First-principles data

- c-Si, substitutional N, charge -1, N relaxed off the site, no free-carrier scattering, 1e20 defects/cm³, 300 K, relaxation-time approximation: PBEsol (partly with r2SCAN force constants) + T-matrix and Boltzmann transport (remark: the same calculation in r2SCAN missed its lab check on dopants that give free carriers; from a small supercell, whose images affect the defect strongly; sensitive to a small gap between the defect's levels) 50% accumulation frequency of the lattice thermal conductivity 1.3 THz, phonon mean free path at 50% cumulative thermal conductivity 1200 nm